substitutional Si_(1−x)Ti_x (Fd-3m, x = 3.12%, [Ti] = 1.5×10²¹ cm⁻³), periodically repeated neutral dopants, lattice constants fixed at the undoped r2SCAN values, no SOC / LAK on r²SCAN geometries (remark: not checked against measurements) / center of the conduction-band Ti d level relative to the valence band edge 1.73 eV / E_bottom(Ti d level in CB) − EV 1.01 eV / upper edge of the titanium d resonance in the conduction band with respect to the valence-band maximum 2.59 eV / occupancy of the Ti d level in the conduction band 0.0 % / Ti character of the Ti d level in the conduction band 63 %